Computed values

formula & space group & method & remark & mixing energy relative to Ba$_{4}$ZnCd and Sr$_{4}$ZnCd in the Cmmm structure [meV per atom] \\
\hline
Ba2Sr2ZnCd & Amm2 & LDA (VWN) & doubtful: it includes the strain energy of another functional's geometry & -1.244 \\